formula & symmetry & case & method & remark & result \\
\hline
solution-phase reaction HF + Si(NH₂)₂(NHSiH₃)₂ → NH₃ + SiF(NH₂)(NHSiH₃)₂ (solvent: water) & - & 1 molar in pure water, molecules treated as undissociated, explicit solvent omitted & LC-ωPBE-D3(BJ)/SMD//B3LYP-D4 & checked against only a few measurements; the continuum hydrates HF too weakly & Gibbs energy of reaction at 25 °C -90.0 kJ/mol \\
gas-phase reaction AsMe2(OH) → AsMe2 + OH & - & - & ωB97M(2)//PBE0-D3(BJ) & not checked against measurements & bond dissociation enthalpy at 298 K 359.6 kJ/mol \\
uncovered (110) face of tungsten & - & surface W atom (bonded to 10 W, and to 2 C of the adsorbate; 0.2 Å above the adsorbate-free surface's top heavy atom; one of 2 alike) beside intact adsorbed tricarbonyl(2,3-dimethylbutadiene)ruthenium, coverage 0.88 × 10¹⁴ cm⁻² & r2SCAN on r2SCAN+rVV10 geometries & at best metastable, as a reacted form is lower & Bader charge of W (ground state) 0.51 e; Bader charge of W (with the core hole, counting its charge) -0.06 e \\
gas-phase reaction Sn(OiPr)4 + H2O → Sn(OH)(OiPr)3 + iPrOH & - & - & transition-state theory on PBE0-D3(BJ) & not checked against measurements; the saddle lies below the separated products; the reactants first form a complex; the barrier from the reactants' complex may be much higher & log10 of the rate per molecule in s⁻¹ under 100 Pa of the co-reactant (200 °C) 3.6; log10 of the rate per molecule in s⁻¹ under 100 Pa of the co-reactant (300 °C) 3.5; log10 of the rate per molecule in s⁻¹ under 100 Pa of the co-reactant (400 °C) 3.4 \\
amorphous ternary oxide containing indium and zinc in a mole ratio of 1 to 1 & - & Zn atom (bonded to 5 O at 1.96 to 2.25 Å), pristine structure from quench run 3 & HSE06 on r2SCAN geometries & such values missed their lab check; a learned potential made the glass & quadrupole coupling C_Q of ⁶⁷Zn -17.7 MHz \\
SiH3(NiPr2) adsorbed on a free monolayer of MoS2, with one top S in 16 missing & - & coverage 0.72 per nm², intact & r2SCAN+rVV10 & - & deformation energy of the surface 0.00 eV; deformation energy of the adsorbate 0.02 eV; interaction energy of the deformed adsorbate and surface -0.56 eV; nonlocal dispersion term of the adsorption energy -0.43 eV \\
Ti_2 on fully CH₃-terminated Si(111) (one CH₃ on each top Si atom) & - & most stable structure located, not reacted with the substrate & r2SCAN+rVV10 & this method missed its lab check; may include a change of the surface itself; an atom lies within the surface; rests on an intact structure that is metastable against reacting with the surface; the flat form isn't level & energy per atom relative to the bulk metal 3.17 eV; binding energy per atom against free atoms (positive if bound) 1.71 eV \\
fcc Cu(111)/F/hcp Ru(0001) interface (6.8 interlayer atoms/nm²) & - & bottom-up sequence, lattice matching 13:12 (surface cells), largest strain 1.4%, in-plane rotation of close-packed rows 16° per successive crystal & r²SCAN & this method missed its lab check; an idealized interface; the parted faces rebuild; a lower structure may exist & work of separation (at the weakest cut) 1.53 J/m² \\
m-zirconia & - & substitutional Ir on the Zr site, charge -1, atom: Zr with 7 O at 2.05 to 2.31 Å, 3.7 Å from the defect & PBEsol ΔSCF on r2SCAN geometries & such values missed their lab check, which had only other elements & core-level Zr 3d binding-energy shift (relative to the perfect crystal) -0.46 eV \\
amorphous HfO2 with 6.7 OH per nm² & - & reaction O-H* + Hf(NMe2)4 → O-Hf(NMe2)3* + HNMe2 (Hf(NMe2)4 = tetrakis(dimethylamido)hafnium) at a full inhibitor layer of trichloro(propyl)silane (bound by Si(nPr)Cl3 + H* → SiC3H7Cl2* + HCl; 2.5 per nm²), 1.19 nm² cell, gas at 10 Pa & transition-state theory on r2SCAN+rVV10 & not checked against measurements; a higher saddle may lie on the way; a surface atom is drawn up, over an unknown barrier; an unconfirmed saddle; one patch of a glass that a learned potential made; other bonds change too; with estimated vibrations & log10 of the reverse rate constant in s⁻¹ (250 °C) -1.9 \\
cleavage of the Ge–O bond by HF in water for the Ge(OH)₃-OGeH₃ cluster model of GeO₂ & - & plus 3 explicit H2O, etchant conc. 1 M, proceeding associatively & ωB97M-V/SMD//B3LYP-D4 & this method missed its lab check & electronic energy of the reactant complex relative to the separated reactants -38.9 kJ/mol; electronic energy of the first transition state relative to the separated reactants (Ge-F forms and 2 H transfers) -25.6 kJ/mol; electronic energy of the first intermediate relative to the separated reactants (adduct) -49.3 kJ/mol; electronic energy of the second transition state relative to the separated reactants (H transfer) -50.5 kJ/mol; electronic energy of the second intermediate relative to the separated reactants (adduct) -62.5 kJ/mol; electronic energy of the third transition state relative to the separated reactants (Ge-O breaks) -43.3 kJ/mol \\
indium arsenide (InAs) & - & substitutional B on the In site, charge state 0, 1×10²⁰ defects per cm³ & PBEsol (partly with r2SCAN force constants) + T-matrix and Boltzmann transport & the same calculation in r2SCAN missed its lab check; the host's gap nearly or wholly closes in this functional & lattice thermal conductivity at 200 K 19.0 W/(m K); lattice thermal conductivity at 400 K 9.98 W/(m K); lattice thermal conductivity at 600 K 6.57 W/(m K) \\
elementary step AlH(CH₃)₂F* + RhF₅* → Rh(CH₃)F₅* + AlH(CH₃)F* on Al/Rh-terminated RhAl(110) & - & - & optB88-vdW//rev-vdW-DF2 & this method puts whole depositions too far uphill; a pose with a barely broken bond is lower & reaction energy (each species adsorbed separately) 0.89 eV \\
gaseous SiMe3I⁺ & - & doublet, cation of: iodotrimethylsilane & ωB97X-D3(BJ) & - & zero-point energy 3.045 eV \\
the second transition state in the aqueous cleavage of the Si-H bond of Si(SiH3)F2-H (a cluster model of silicon) by water & - & 3 further explicit waters, in pure water, associative path; at this point: Si-H breaks and H transfer & ωB97M-V/SMD//B3LYP-D4 & - & Si-H Wiberg bond order (bond to the leaving group) 0.34; intrinsic atomic orbital charge on the central Si 1.50 e; intrinsic atomic orbital charge on the leaving H -0.27 e \\
the gas-phase dissociative electron attachment e⁻ + BCl → B + Cl⁻ & - & - & PBE0-D3(BJ)//ωB97X-D3(BJ) & not checked against measurements & thermochemical threshold energy at 0 K 1.73 eV \\
H₂O adsorbed on fluorinated anatase TiO₂(101), with 5.2 terminal F and 5.2 bridging F per nm² & - & molecular adsorption, coverage 0.86 nm⁻² & RPBE-D3//r2SCAN+rVV10 & not checked against measurements & adsorption energy (negative if bound) -0.21 eV \\
Ru(0001) surface under thermal ALD of Ru with RuOF₄, CH₃CH₂I and H₂ supplied in turn & - & doses: 10 Pa for 2 s then 100 Pa for 10 s then 100 Pa for 10 s, with 5 s purges & a mean-field microkinetic model on optB88-vdW//rev-vdW-DF2 (worse than guessing on published processes) & this model missed its lab check; no growth of Ru; that may be false, as this functional puts deposition too far uphill; the outcome rests on a by-product's vapour pressure, which is very unsure; a gap in growth may be false, as a full layer can jam in the model & net Ru growth per cycle (200 °C) 0.00 atoms/nm² \\
SiOCH model surface of methylated a-SiO₂ (2.8 Si-CH₃/nm², 1.4 OH/nm²) & - & reaction O-H* + SiMe2(C2H4CF3)(NMe2) → O-SiMe2(C2H4CF3)* + HNMe2 (SiMe2(C2H4CF3)(NMe2) = (dimethylamino)dimethyl(3,3,3-trifluoropropyl)silane), supercell area 1.45 nm², p_gas = 10 Pa & transition-state theory on r2SCAN+rVV10 & this method missed its lab check on sticking probabilities; one patch of a glass that a learned potential made; the slab may have a lower form & Arrhenius activation energy of the reaction from the adsorbed state (250 °C) 0.55 eV; log10 of the prefactor of the reaction from the adsorbed state in s⁻¹ (250 °C) 11.3; log10 of the rate constant of the reaction from the adsorbed state in s⁻¹ (250 °C) 6.0; log10 of the reverse rate constant in s⁻¹ (250 °C) -1.3; log10 of the reaction probability per collision (250 °C) -4.8 \\
monoclinic GaAl₇N₈ & Cm, monoclinic & substitutional Co on the Al site, ordered alloy, Wyckoff position 2a, coordinated by 4 N at an average distance of 1.90 Å & DD-RSH-CAM & - & distance from the Co atom to its nearest neighbour, N (charge +1) 1.87 Å; displacement of the Co atom from the lattice site (charge +1) 0.12 Å; distance from the Co atom to its nearest neighbour, N (charge 0) 1.93 Å; displacement of the Co atom from the lattice site (charge 0) 0.02 Å; distance from the Co atom to its nearest neighbour, N (charge -1) 2.03 Å; displacement of the Co atom from the lattice site (charge -1) 0.01 Å \\
gas-phase dissociative ionization e⁻ + Cu(NH2)(acac) → Cu(acac)⁺ + NH2 + 2 e⁻ & - & acac: acetylacetonato & B2GP-PLYP-D3(BJ)//ωB97X-D3(BJ) & not checked against measurements & thermochemical threshold energy at 0 K 10.07 eV \\
amorphous 5:1:3 indium-gallium-zinc oxide & - & O atom (bonded to 2 In and 3 Zn; 3.15 Å from the defect) at interstitial H (charge -1; as H on metal; nearest metals Zn at 1.7 Å, In at 1.9 Å, In at 2.9 Å, Zn at 3.1 Å and In at 3.5 Å) & r²SCAN & not checked against measurements; a learned potential made the glass; usually not the lowest form at this charge; includes a lasting rearrangement of the glass; without the cell's charged background, about 0.2 eV higher per unit of positive charge; with the core hole its sign may differ & initial-state O 1s binding-energy shift (relative to its element's mean in the defect-free film) -0.01 eV; initial-state O 1s binding-energy shift (relative to the same atom without the defect) 0.22 eV \\
gas-phase dissociation AuMe(NH3) → Au(NH3) + CH3 & - & - & B2GP-PLYP-D3(BJ)//ωB97X-D3(BJ) & not checked against measurements & bond dissociation energy at 0 K 3.36 eV \\
gallium nitride (GaN) & - & Al–N defect pair (Al(Ga)–Nᵢ), charge -1, atom: Al with 5 N at 1.85 to 1.96 Å, part of the defect & r2SCAN ΔSCF & such values missed their lab check, which had only other elements & core-level Al 2p binding-energy shift (relative to Al on Ga's site at charge 0) -0.71 eV; initial-state part of the Al 2p shift (relative to Al on Ga's site at charge 0) -0.69 eV; final-state (screening) part of the Al 2p shift (relative to Al on Ga's site at charge 0) -0.02 eV \\
amorphous ternary oxide containing indium and gallium in a mole ratio of 1 to 2 & - & In atom (bonded to 6 O; 2.59 Å from the defect) at interstitial H (charge +1; as a hydroxyl; nearest metals Ga at 2.5 Å, In at 2.6 Å, In at 2.6 Å, In at 2.9 Å and In at 2.9 Å) & HSE06 on r2SCAN geometries & such values missed their lab check, which had only other elements; a learned potential made the glass; includes a lasting rearrangement of the glass; the sign means little, as η is near 1 & quadrupole coupling C_Q of ¹¹⁵In 219 MHz \\
Al3Zr & Pm-3m & randomly placed Zr vacancies, 5.8 per 100 lattice sites, or 23% of the Zr sites & GGA-PBEsol & - & typical distance from Zr to the nearest Zr 4.01 Å; typical distance from Zr to the nearest Al 2.84 Å; typical distance from Al to the nearest Al 2.78 Å \\
amorphous In-Ga-Zn oxide (In:Ga:Zn = 1:2:1) & - & O atom (bonded to 1 In, 1 Ga and 1 Zn; 3.96 Å from the defect) at an O vacancy (charge 0; the missing O was bonded to 3 Ga; nearest metals Ga at 1.6 Å, Ga at 1.6 Å, Ga at 2.4 Å, Ga at 3.2 Å and Zn at 3.4 Å) & r²SCAN & such values missed their lab check; a learned potential made the glass & quadrupole coupling C_Q of ¹⁷O 5.66 MHz; field-gradient asymmetry η 0.58 \\
Ga(OH)₂ + Cl channel of gas-phase GaCl(OH)₂ dissociation & - & - & ωB97M-V//ωB97X-D3(BJ) & not checked against measurements & bond dissociation energy at 0 K 4.26 eV \\
F/Mo(100) with 20.2 F atoms nm⁻² adsorbed on the originally clean surface & - & removal of one surface atom as MoF6(g), A = 0.79 nm² per surface cell & rev-vdW-DF2//r2SCAN+rVV10 & not checked against measurements; a rebuilt layer, which a real surface needn't reach; an upper bound; r2SCAN+rVV10's magnetism here may be an artefact & removal energy (at the easiest site found, with any ligands taken from the surface) 1.57 eV \\
amorphous In-Ga-Zn oxide (In:Ga:Zn = 5:1:6) & - & Zn atom (bonded to 4 O; 3.18 Å from the defect) at interstitial H (charge -1; as H on metal; nearest metals Zn at 1.7 Å, Zn at 1.8 Å, Zn at 2.7 Å, Zn at 3.1 Å and Zn at 3.2 Å) & HSE06 on r2SCAN geometries & such values missed their lab check; a learned potential made the glass; usually not the lowest form at this charge & quadrupole coupling C_Q of ⁶⁷Zn -22.0 MHz \\
gas-phase dissociation HfCp2(OH)2⁺ → HfCp(OH)2⁺ + Cp & - & - & ωB97M-V//ωB97X-D3(BJ) & not checked against measurements & dissociation energy at 0 K 1.77 eV \\
gas-phase protolysis MoO2Br2 + CH3CH(CH3)OH → MoO2(CH3CH(CH3)O)Br + HBr & - & - & transition-state theory with Eckart tunneling on PW6B95-D3(BJ)//ωB97X-D3(BJ) & the same calculation in ωB97M-V missed its lab check on rates & log10 of the rate constant in cm³ molecule⁻¹ s⁻¹ (100 °C, high-pressure limit) -19.6; log10 of the rate constant in cm³ molecule⁻¹ s⁻¹ (200 °C, high-pressure limit) -18.7; log10 of the rate constant in cm³ molecule⁻¹ s⁻¹ (300 °C, high-pressure limit) -18.2; log10 of the rate constant in cm³ molecule⁻¹ s⁻¹ (400 °C, high-pressure limit) -17.8 \\